Computed values

* CrMo3O12 (space group Pm), uniaxially strained by +1% along [010]: r²SCAN+rVV10 energy relative to the unstrained structure 0.803 meV/atom, σ_uniaxial (tensile > 0) 2.157 GPa
* ZrCuSi2 (space group P4/nmm), -3% biaxial strain in the (001) plane, other dimensions held: PET-MAD-S 1.6 (machine-learned potential) energy relative to the unstrained structure 29.27 meV/atom, average in-plane stress (σxx + σyy)/2 (tensile > 0) -10.98 GPa
* ZrNb7 (space group P2/m), (100)-plane biaxial strain: -0.75%: SevenNet-0 (machine-learned potential) energy relative to the unstrained structure 0.935 meV/atom, average in-plane stress (σxx + σyy)/2 (tensile > 0) -1.127 GPa
* rock-salt CsCl (space group Fm-3m), +1% uniaxial deformation along [111], cell otherwise fixed: DFT (PBE) energy relative to the unstrained structure 0.273 meV/atom, σ_uniaxial (tensile > 0) 0.196 GPa
* Cu2InAlO4 (space group C2/m), +4.5% [001]/[010] shear strain: SevenNet-0 (machine-learned potential) energy relative to the unstrained structure 4.771 meV/atom, shear stress 2.779 GPa
* alpha-GeTe (space group R3m), uniaxially strained by +0.5% along [11-20]: DFT (PBEsol) energy relative to the unstrained structure 0.143 meV/atom, σ_uniaxial (tensile > 0) 0.385 GPa
* BaNCSCl (space group P21/m), uniaxially strained by +3% along [010]: PET-OMat-S+D3(BJ) (machine-learned potential) energy relative to the unstrained structure 1.475 meV/atom, σ_uniaxial (tensile > 0) 0.716 GPa
* MgZn2O3 (space group Cmc21), -3% uniaxial deformation along [010], cell otherwise fixed: SevenNet-0 (machine-learned potential) energy relative to the unstrained structure 6.534 meV/atom, σ_uniaxial (tensile > 0) -5.692 GPa
* GeSe, two-dimensional crystal, +2.4% uniaxial strain along the shortest lattice vector: DFT (PBEsol) energy relative to the unstrained structure 2.813 meV/atom, 2D uniaxial stress σ (positive in tension) 0.998 N/m
* AuAg2Bi2 (space group Cmce), (100)-plane biaxial strain: -2.4%: DFT (r2SCAN) energy relative to the unstrained structure 12.13 meV/atom, average in-plane stress (σxx + σyy)/2 (tensile > 0) -3.843 GPa
* ZrSn2S6, sheet, +0.5% biaxial strain in its plane: DFT (PBE) energy relative to the unstrained structure 0.356 meV/atom, mean in-plane stress (σxx + σyy)/2 (negative in compression) 0.394 N/m
* ordered AlP0.5As0.5 (space group R3m), (0001)-plane biaxial strain: -1.5%: PET-OMat-S (machine-learned potential) energy relative to the unstrained structure 5.238 meV/atom, average in-plane stress (σxx + σyy)/2 (tensile > 0) -2.600 GPa
* ordered In0.75Ga0.25Se (space group P3m1), uniaxially strained by +0.75% along [1-100]: PBE+D3(BJ) energy relative to the unstrained structure 0.267 meV/atom, σ_uniaxial (tensile > 0) 0.439 GPa
* RbF (space group Fm-3m), uniaxially strained by -1% along [110]: DFT (PBE) energy relative to the unstrained structure 0.219 meV/atom, σ_uniaxial (tensile > 0) -0.334 GPa
* alpha-Ti, +3.6% [0001]/[1-100] shear strain: MEAM (force field) energy relative to the unstrained structure 3.030 meV/atom, shear stress 1.570 GPa
* Ga3AlSb3As (space group Amm2), (001)-plane biaxial strain: -1.2%: CHGNet 0.3.0 (machine-learned potential) energy relative to the unstrained structure 0.686 meV/atom, average in-plane stress (σxx + σyy)/2 (tensile > 0) -0.313 GPa
* C15 ZrMo2, (001)-plane biaxial strain: +0.8%: EAM (force field) energy relative to the unstrained structure 2.541 meV/atom, average in-plane stress (σxx + σyy)/2 (tensile > 0) 2.799 GPa
* LiAu2 (space group P-3m1), +3.6% biaxial strain in the (0001) plane, other dimensions held: SevenNet-l3i5 (machine-learned potential) energy relative to the unstrained structure 31.05 meV/atom, average in-plane stress (σxx + σyy)/2 (tensile > 0) 7.205 GPa
* ordered Mg0.5Zn0.5Cl2 (space group P-4m2), uniaxially strained by -2% along [110]: r²SCAN+D3(BJ) energy relative to the unstrained structure 0.421 meV/atom, σ_uniaxial (tensile > 0) -0.248 GPa
* C3Si2 (space group R3m), (11-20)-plane biaxial strain: -1%: GFN1-xTB (tight binding) energy relative to the unstrained structure 3.133 meV/atom, average in-plane stress (σxx + σyy)/2 (tensile > 0) -4.983 GPa
* chalcopyrite BeGeP2, +3% uniaxial deformation along [001], cell otherwise fixed: PET-OMat-S (machine-learned potential) energy relative to the unstrained structure 7.238 meV/atom, σ_uniaxial (tensile > 0) 4.294 GPa
* wurtzite ZnO, +1.5% biaxial strain parallel to (0001), zero out-of-plane strain: Tersoff (force field) energy relative to the unstrained structure 5.277 meV/atom, average in-plane stress (σxx + σyy)/2 (tensile > 0) 4.640 GPa
* WMo2 (space group Fmmm), +2% uniaxial deformation along [001], cell otherwise fixed: PET-OMat-S (machine-learned potential) energy relative to the unstrained structure 8.001 meV/atom, σ_uniaxial (tensile > 0) 7.861 GPa
* Cd4Hg2STe5 (space group P3m1), +2% uniaxial deformation along [0001], cell otherwise fixed: Stillinger-Weber (force field) energy relative to the unstrained structure 3.019 meV/atom, σ_uniaxial (tensile > 0) 1.480 GPa